Calculated properties

r2SCAN+rVV10 run on clean Si(111)-2×2 with adatoms, band of the twist of SiH2 bonded to Cl and Si (one mode per cell) at the reacting site after the step SiH2Cl2(g) → SiH2Cl* + Cl* (at an adatom and the nearest rest atom (bare Si and bare Si)), cell area 1.5 nm² (remark: not checked against measurements; this method's intensities are noisy on Si and Ge, and weak ones by twofold or more; the product may have lower forms) finished: IR intensity per cell with the field normal to the surface = 0.0 km/mol
r2SCAN+rVV10 run on amorphous SiO₂ surface model (OH coverage = 4.1 nm⁻²), band of the Si-O stretch of OH bonded to Si (mixed with the antisymmetric Mo-O stretch of O bonded to Mo and Si; Si-O stretch of O bonded to Mo and Si; the lower in wavenumber of 2 such; one mode per cell) at the reacting site after the step O-H* + O-MoCl4* → (O)2MoCl3* + HCl (earlier: MoCl5 binds at O-H and loses Cl as HCl), cell area 1.5 nm² (remark: not checked against measurements; one small patch, and a learned potential made the glass; the product may have lower forms) finished: IR intensity per cell with the field normal to the surface = 1.1 km/mol
GGA-PBEsol run on (0001) face of beta-Si₃N₄ carrying 6.0 NH₂ sites and 6.0 NH sites per nm², band of the rock of CH3 bonded to Si (mixed with the antisymmetric Si-C stretch of CH3 bonded to Si; skeletal bend at Si bonded to two C and two N; the 2nd highest in wavenumber of 4 such; one mode per cell) at the reacting site after the step N-H* + SiMe3(NMe2) → N-SiMe2(NMe2)* + CH4, cell area 1.5 nm² (remark: not checked against measurements; the product may have lower forms; rough, from few k-points) finished: IR intensity per cell summed over both in-plane directions = 140 km/mol